First-principles data

crystal  symmetry  system  functional  remark  result  observed
manganese orthostannate  Cmmm, #65  -  DFT-PBEsol  doubtful  mh* (harmonic average over directions) 1.003 m_e  -
L12 Fe3Ga  -  +2% (001) biaxial strain  optB86b-vdW  -  DOS near EF (about ±0.2 eV) 0.527 states/eV per atom; average electron speed at the Fermi level 2.800 10⁵ m/s; spin polarization ratio near the Fermi energy -19.14 %; maximum local spin moment 2.366 μ_B; E(ε) − E(0) 2.018 meV atom⁻¹; ⟨σ∥⟩ (tension positive) 1.481 GPa  unstrained Fe3Ga (Fm-3m): ordered moment 1.5 μB (for Fe, 298 K, site A)
Cs3RbTe2  P-4m2, #115  -  PBEsol+D3(BJ)  -  cell volume per atom 52 A^3/atom  -
Pt8Ni2ZnHg  I4/mmm, #139  -  optB88-vdW  doubtful: it includes the strain energy of another functional's geometry  Pt4NiZn–Pt4NiHg mixing energy (P4/mmm endmembers as reference) 14.55 meV atom⁻¹  -
RbAg2RhF6  R-3, #148  -  hybrid DFT (HSE06)  -  calculated band gap 3.6 eV  -
Hf3NbN4  I4/mmm, #139  -  HSE12s  -  cell volume per atom 11 A^3/atom  -
ZnTlAs3O6  R3, #146  -  MACE-MPA-0 (machine-learned potential)  without LO-TO splitting  highest Γ-point phonon frequency 761 cm^-1  -
BeZnGe2P2As2  P1, #1  -  PET-OMAD-S+D3(BJ) (machine-learned potential)  -  polycrystalline shear modulus in the Voigt-Reuss-Hill approximation 47.12 GPa; modulus of elasticity (Hill average) 118.4 GPa; highest phonon frequency at q = 0 for the cell used in the calculation 600.4 cm^-1; BeGePAs–ZnGePAs mixing energy (Cc endmembers as reference) 6.364 meV atom⁻¹; Poisson's ratio (Voigt–Reuss–Hill average) 0.257; aggregate compressional wave velocity VP 5.530 km/s  -
BaCa8P6  R-3, #148  -  DFT (r2SCAN)  -  static dielectric constant κ 15  -
orthorhombic lanthanum gallate  Pnma, #62  shear strain of +2.4% between the [100] and [010] directions  PET-MAD-S 1.6 (machine-learned potential)  -  E(ε) − E(0) 1.895 meV atom⁻¹; tangential stress 2.080 GPa  -
calcium cyanamide  P63/mmc, #194  -  hybrid DFT (HSE06)  -  calculated band gap 4.8 eV  -
Ag2GaO4  I41/a, #88  -  MACE-MPA-0 (machine-learned potential)  -  cell volume per atom 12 A^3/atom  -
CsCl-type PdIn  -  -2% (111) biaxial strain  hybrid DFT (HSE06)  -  cell volume per atom 17 A^3/atom  -
BaCaMg2  C2/m, #12  -  SevenNet-0 (machine-learned potential)  -  cell volume per atom 36 A^3/atom  -
CsCdP  P-6m2, #187  -  PET-OMat-S (machine-learned potential)  -  K0 25 GPa  -
BeHgCdSe3  Imm2, #44  -  DFT (r2SCAN)  -  density 6.267 g/cm^3; avg. NN distance rNN 2.474 Å; unit-cell edge length a 4.030 Å; length of lattice vector b 4.045 Å; c-axis lattice parameter 18.17 Å; mean distance d_avg of the 4 nearest atoms from the Se site 2.533 Å  -